Simulation summary

Compound, Symmetry, System, Theory, Remark, Result
BaFe2P2Br2, C2/m, -, PBEsol, -, formation energy -0.55 eV per atom
rhombohedral Al1 La1 O6 Sc1 Y1, No. 146, +1.6% (10-10) biaxial strain, PET-MAD-S 1.6 (machine-learned potential), -, "energy relative to the unstrained cell 5.418 meV/atom; mean in-plane stress, positive in tension 4.476 GPa"
monoclinic ordered K0.5Na0.5HS, No. 6, -1.5% (001) biaxial strain, PBE, without LO-TO splitting, highest zone-center phonon 2570 cm⁻¹
hexagonal Bi1 Mn3 Ni3 P2, No. 174, -, PBE, -, density 8.354 g/cm³; mean distance to the nearest neighbour 2.373 Å; lattice constant a 6.201 Å; lattice constant c 3.652 Å; mean distance from the Bi site to its 3 nearest neighbours 2.549 Å
orthorhombic F6 In1 Mn1 Rb1, No. 74, -, r²SCAN, -, magnetic moment 0.00 μB per atom
HfSiC2, P3m1, -, PBE, doubtful, static dielectric constant 16.6
MgSiO3, C2/m, -3% biaxial strain in the (100) plane, LDA, doubtful, energy relative to the unstrained cell 21.73 meV/atom
hexagonal Mo1 S4 V1, No. 187, +1% (0001) biaxial strain, r²SCAN, -, density of states within about 0.2 eV of the Fermi level 0.135 states/eV per atom; spin polarisation near the Fermi level -55.85 %; largest spin moment on one atom 0.992 μB